Simulation summary

ZnPt2Mg2 (space group Immm, no. 71) / DFT-r2SCAN / stiffness coefficient c44 28.3 GPa / stiffness coefficient c55 32.0 GPa / stiffness coefficient c66 57.6 GPa
beta′-RuTa / DFT-r2SCAN / stiffness coefficient c11 418 GPa / stiffness coefficient c12 194 GPa / stiffness coefficient c13 209 GPa / stiffness coefficient c33 377 GPa / stiffness coefficient c44 68.9 GPa / stiffness coefficient c66 68.9 GPa